When the initial uptake of SiCl4 with no inhibitor on bare Si(100), with buckled dimers (p(2×2)) versus amorphous Si3N4 with 4.3 NH2 and 4.3 NH per nm² (precursor gas at 10 Pa) is calculated with transition-state theory on rev-vdW-DF2//r2SCAN+rVV10 (no better than guessing on published processes) (remark: this method missed its lab check on sticking probabilities; first steps on ideal surfaces, not a film's selectivity; one patch of a glass that a learned potential made; the slab has a lower form; this approach missed its lab check on selectivity; uptake on Si3N4 may be too low; uptake on bare Si may be too low), the log10 of the ratio of the uptake rate on bare Si to that on Si3N4 at 400 °C is 0.2 and the log10 of the ratio of the uptake rate on bare Si to that on Si3N4 at 500 °C is 0.0.